Task: estimate the r²SCAN on HSE06 geometries result for a N_{i} center in 3C-SiC (3C polytype, charge 0, spin 1/2, about C2v symmetry, nucleus: Si with 4 C at 1.79 to 1.90 Å, 1.79 Å from the atom with the most spin, mean of 2 alike).
Answer: net spin on the atom (in its Voronoi cell) 0.006 electrons

Q: What does HSE06 give for the (V_{Si}–B_{Si}) defect complex in zinc-blende Si0.5Ge0.5 (space group #216) (an ordered alloy, charge 0, spin 1/2, about Cs symmetry, nucleus: Si with 4 Ge at 2.41 Å, 6.1 Å from the atom with the most spin)?
A: The net spin on the atom (in its Voronoi cell) is 0.015 electrons, the net s spin on the atom (in its PAW sphere) is 0.001 electrons and the net p spin on the atom (in its PAW sphere) is 0.005 electrons.

Q: What does r²SCAN on HSE06 geometries give for interstitial F next to interstitial H in monoclinic HfO2 (space group P21/c) (charge +1, spin 1/2, about C1 symmetry, nucleus: Hf with 7 O at 2.05 to 2.24 Å, 3.06 Å from the atom with the most spin)?
A: The net spin on the atom (in its Voronoi cell) is -0.006 electrons.

Task: estimate the DD-PBE0 on HSE06 geometries result for a N_{i} center in α-Al2O3 (charge +1, spin 1, about C1 symmetry, nucleus: Al with 5 O at 1.78 to 2.00 Å and 1 N at 1.90 Å, 1.9 Å from the atom with the most spin) (remark: a lower, rearranged state exists; the ground state is unsure).
Answer: net spin on the atom (in its Voronoi cell) 0.031 electrons

Task: estimate the r²SCAN on HSE06 geometries result for an Ag_{Si} center in diamond cubic Si (charge -2, spin 1/2, about C1 symmetry, nucleus: Si with 4 Si at 2.35 to 2.36 Å, 3.84 Å from the atom with the most spin).
Answer: net spin on the atom (in its Voronoi cell) 0.024 electrons

Q: What does r²SCAN on HSE06 geometries give for C on Si's site in beta-Si3N4 (space group P63/m) (charge -3, spin 1/2, about C1 symmetry, nucleus: Si with 4 N at 1.73 to 1.77 Å, 3.03 Å from the atom with the most spin) (remark: this charge is never the stable one)?
A: The net spin on the atom (in its Voronoi cell) is 0.025 electrons.

Q: What does PBEsol on HSE06 geometries give for a N_{O} center in hexagonal La2O3 (charge 0, spin 1/2, on the O site with 6 La at a mean 2.73 Å, about D3d symmetry, nucleus: La with 7 O at 2.36 to 2.74 Å, 4.78 Å from the atom with the most spin, mean of 6 alike)?
A: The net spin on the atom (in its Voronoi cell) is 0.000 electrons.

Task: estimate the r²SCAN on HSE06 geometries result for the (H_{i}–Al_{Si}) defect complex in α-quartz SiO2 (space group #154) (charge +1, spin 1/2, about C1 symmetry, nucleus: Si with 4 O at 1.59 to 1.67 Å, 1.67 Å from the atom with the most spin) (remark: HSE06, which gave the structure, may spread the hole too far).
Answer: net spin on the atom (in its Voronoi cell) -0.011 electrons

Q: What does PBEsol on HSE06 geometries give for a V_{Hf} center in hafnon (HfSiO4) (charge -1, spin 1/2, about C1 symmetry, nucleus: Si with 4 O at 1.63 Å, 3.45 Å from the atom with the most spin) (remark: this charge is never the stable one)?
A: The net spin on the atom (in its Voronoi cell) is 0.000 electrons.

Q: What does r²SCAN on HSE06 geometries give for Si on In's site next to interstitial O in bixbyite In2O3 (space group Ia-3) (charge +2, spin 1/2, on the In site with 6 O at a mean 2.19 Å, about C1 symmetry, nucleus: Si with 6 O at 1.73 to 1.92 Å, part of the defect, 1.87 Å from the atom with the most spin)?
A: The net spin on the atom (in its Voronoi cell) is -0.008 electrons.

Task: estimate the PBEsol on HSE06 geometries result for a Cu_{Ga} center in wurtzite GaN (space group #186) (charge -1, spin 1/2, about Cs symmetry, nucleus: Cu with 4 N at 1.96 to 2.05 Å, part of the defect and with the most spin) (remark: not a gapped ground state in this method).
Answer: net spin on the atom (in its Voronoi cell) 0.513 electrons

Q: What does HSE06 give for the (V_{Ge}–V_{Ge}) defect complex in diamond-cubic Ge (at the measured lattice, charge -3, spin 1/2, about C1 symmetry, nucleus: Ge with 4 Ge at 2.45 to 2.52 Å, 2.52 Å from the atom with the most spin) (remark: probably depends on the cell's size; sensitive to the k-mesh)?
A: The net spin on the atom (in its Voronoi cell) is 0.053 electrons, the net s spin on the atom (in its PAW sphere) is 0.006 electrons, the net p spin on the atom (in its PAW sphere) is 0.022 electrons and the net d spin on the atom (in its PAW sphere) is 0.001 electrons.